First-principles data

| crystal | system | method | remark | transition-state energy relative to the gas-phase reactant [eV] |
|---|---|---|---|---|
| the reaction HCOOH* → COOH* + H* on Ir(111) precovered with 1.9 (EtCp) per nm² | 1.61 nm² cell | rev-vdW-DF2 | this method missed its lab check on clean surfaces' barriers; any barrier to entering the layer is left out | -0.06 |